Calculated properties

an O vacancy near the interface of Al2O3/SiO2 on Si(001) (1.4 Å into the amorphous SiO2 from interface 4, the lower (001) face of Si against SiO2, at a site bonded to 2 Si) was studied in HSE06 (remark: one site in one model), where its integrated spin density in charge state +1 equals 1 μ_B, its closest Si–Si distance across the vacancy at charge +1 equals 4.29 Å and its highest Hirshfeld atomic spin density, on Si, q = +1 equals 0.66 μ_B.

Within r2SCAN+rVV10, the reaction O-GaMe2* + MeNH2 → O-GaMe(NHMe)* + CH4 (co-reactant's ligand exchange; following O-H* + GaMe3 → O-GaMe2* + CH4; the grafted Ga is bonded to one O and one OH of the surface) on (101) face of α-cristobalite (SiO2) bearing 4.9 single silanols (≡Si–OH) per square nanometre (in-plane supercell area of 1.63 nm²) (remark: not checked against measurements; includes a rearrangement of the surface) is found to have an energy change on reactant adsorption (adsorbed minus separated) of -1.20 eV.

The point defect Nb_i in Ti2AlN (space group P63/mmc, hexagonal) was studied in optB86b-vdW on r2SCAN geometries (remark: not checked against measurements; it pushes an atom of Al off its site), where its solution energy of Nb relative to bulk Nb equals 3.29 eV.

Within r2SCAN+rVV10 with HSE06 band edges, the point defect Te_Se in ordered GeSe0.25S0.75 (space group P-1, triclinic) (ordered alloy) is found to have an only thermodynamically stable charge state of 0.00 e.